First-principles data

* perovskite potassium bismuthate: MACE-MPA-0 (machine-learned potential) lowest zone-center optical phonon frequency (negative if imaginary) 59.33 1/cm
* rock-salt VC (Fm-3m), -1% biaxial strain in the (001) plane: PET-OMat-S (machine-learned potential) lowest zone-center optical phonon frequency (negative if imaginary) 559.8 1/cm
* AlTiCN (R3m, No. 160): PET-MAD-S 1.6 (machine-learned potential) lowest zone-center optical phonon frequency (negative if imaginary) 203.2 1/cm
* Na4IrO4 (I4/m, No. 87), pressurized to 5 GPa: GGA-PBEsol lowest zone-center optical phonon frequency (negative if imaginary) 158.9 1/cm
* AlNb4VN6 (P3m1, No. 156): MACE-MPA-0 (machine-learned potential) lowest zone-center optical phonon frequency (negative if imaginary) 48.48 1/cm
* GePdO2 (P4/mmm): GGA-PBE lowest zone-center optical phonon frequency (negative if imaginary) -292.6 1/cm
* zirconium diselenide (P-3m1, No. 164), under uniaxial strain of -1% in the [1-100] direction: DFT-LDA lowest zone-center optical phonon frequency (negative if imaginary) 105.9 1/cm
* Hf2Nb3N5 (R-3m): PET-MAD-S 1.6 (machine-learned potential) lowest zone-center optical phonon frequency (negative if imaginary) 78.50 1/cm
* HfSe2, sheet: GGA-PBEsol lowest zone-center optical phonon frequency (negative if imaginary) 96.94 1/cm
* Al4P3As (Amm2): SevenNet-l3i5 (machine-learned potential) lowest zone-center optical phonon frequency (negative if imaginary) 86.45 1/cm
* wurtzite gallium antimonide: PET-OMAD-S (machine-learned potential) lowest zone-center optical phonon frequency (negative if imaginary) 40.07 1/cm
* Li7Ag2N3 (R-3m): MACE-MPA-0+D3(BJ) (machine-learned potential) lowest zone-center optical phonon frequency (negative if imaginary) -196.5 1/cm
* Li2SrGeS4 (I-42m, No. 121), (001) biaxial strain, ε∥ = +1.6%, ε⊥ = 0: DFT-LDA lowest zone-center optical phonon frequency (negative if imaginary) 103.2 1/cm, mean high-frequency relative permittivity 5.239, long-wavelength index of refraction (isotropic average) 2.289
* lead(II) oxide (Pmn21, No. 31), +1.6% biaxial strain parallel to (010): DFT-LDA (remark: doubtful) lowest zone-center optical phonon frequency (negative if imaginary) 49.92 1/cm
* MnFe2 (P-3m1), -3% biaxial strain in the (0001) plane: PET-OMat-S (machine-learned potential) lowest zone-center optical phonon frequency (negative if imaginary) 136.5 1/cm
* CoAl3 (P-6m2, No. 187): MEAM (force field) lowest zone-center optical phonon frequency (negative if imaginary) 105.1 1/cm
* IrFe2Ni (P3m1, No. 156): MACE-MPA-0 (machine-learned potential) lowest zone-center optical phonon frequency (negative if imaginary) 31.90 1/cm
* wurtzite AlSb (P63mc): GGA-PBE lowest zone-center optical phonon frequency (negative if imaginary) 47.32 1/cm
* lithium niobate (P4mm, No. 99): MACE-MPA-0 (machine-learned potential) lowest zone-center optical phonon frequency (negative if imaginary) 186.2 1/cm
* titanium disulfide (P-3m1, No. 164): PBE+D3(BJ) lowest zone-center optical phonon frequency (negative if imaginary) 167.3 1/cm
* ordered In0.5Ga0.5P0.5As0.5 (P3m1, No. 156), +2.4% biaxial strain parallel to (0001): DFT-LDA lowest zone-center optical phonon frequency (negative if imaginary) 53.15 1/cm
* SnPb2S3 (Immm, No. 71), +4.5% biaxial strain parallel to (001): GGA-PBEsol lowest zone-center optical phonon frequency (negative if imaginary) -106.7 1/cm
* Pt2ZnSn (F-43m, No. 216), pressurized to 16 GPa: PET-OMAD-S (machine-learned potential) lowest zone-center optical phonon frequency (negative if imaginary) 127.6 1/cm
* ordered Sc0.5In0.5N (R-3m, No. 166), under uniaxial strain of -0.75% in the [0001] direction: GGA-PBE lowest zone-center optical phonon frequency (negative if imaginary) 127.8 1/cm, mean high-frequency relative permittivity 9.222
* orthorhombic dicalcium silicide, under uniaxial strain of -2% in the [010] direction: GGA-PBEsol lowest zone-center optical phonon frequency (negative if imaginary) 93.93 1/cm
* Na2AgI3 (P-3m1), +1.6% biaxial strain in the (0001) plane, other dimensions held: GGA-PBEsol lowest zone-center optical phonon frequency (negative if imaginary) 37.28 1/cm
* GaNbC2 (P63mc, No. 186), fixed GaVC2 cell: GGA-PBE lowest zone-center optical phonon frequency (negative if imaginary) 86.38 1/cm
* ordered Ta0.5Nb0.5C (P-6m2, No. 187): GGA-PBEsol lowest zone-center optical phonon frequency (negative if imaginary) 211.6 1/cm
* ZrTa2C3 (P-3m1, No. 164), under uniaxial strain of +2.4% in the [0001] direction: PET-OMAD-S (machine-learned potential) lowest zone-center optical phonon frequency (negative if imaginary) 101.0 1/cm
* In3GaP4 (R3m): r²SCAN lowest zone-center optical phonon frequency (negative if imaginary) 46.89 1/cm
* HgCd2STe2 (P3m1, No. 156): PET-OMat-S (machine-learned potential) lowest zone-center optical phonon frequency (negative if imaginary) 22.16 1/cm
* Al3As2Bi (P3m1, No. 156), fixed Al3As2Sb cell: GGA-PBE lowest zone-center optical phonon frequency (negative if imaginary) 39.52 1/cm